DFT results

## Pb$_2$ScBiO$_6$ (space group P4/mmm, no. 123), under 6 GPa pressure
GGA-PBE results
volume: 14 Å³ per atom

## WMoS$_4$ (space group P$\bar{6}$m2, no. 187), under 3 GPa pressure
GFN1-xTB (tight binding) results
volume: 17 Å³ per atom

## HgNiAs (space group P4/nmm, no. 129), under 1.5 GPa pressure
PET-OMAD-S (machine-learned potential) results
volume: 17 Å³ per atom

## AuAg$_2$Bi$_2$ (space group Cmce, no. 64)
PET-OMAD-S (machine-learned potential) results
volume: 22 Å³ per atom

## MnInAl (space group Fmmm), -1.6% biaxial strain in the (010) plane
PET-OMat-S (machine-learned potential) results
volume: 18 Å³ per atom

## ScTaV$_2$Re$_2$ (space group Imm2, no. 44), under 4 GPa pressure
GGA-PBEsol results
volume: 15 Å³ per atom

## TiSn3S4Te4 (space group R3m), -1.6% biaxial strain in the (0001) plane
GGA-PBEsol results
volume: 27 Å³ per atom

## Rb$_2$LiRhCl$_6$ (space group P$\bar{3}$m1, no. 164)
GGA-PBEsol results
volume: 25 Å³ per atom

## LiAlNi4Se8 (space group F-43m)
SevenNet-l3i5 (machine-learned potential) results
volume: 19 Å³ per atom

## Hf$_4$CoIr$_3$Sb$_4$ (space group P$\bar{4}$3m, no. 215), uniaxially strained by -3% along [111]
GGA-PBEsol results
volume: 20 Å³ per atom

## La$_2$ScAlO$_6$ (space group R$\bar{3}$, no. 148)
GGA-PBE results
volume: 12 Å³ per atom

## TaVC2 (space group R-3m)
PET-OMat-S (machine-learned potential) results
volume: 10 Å³ per atom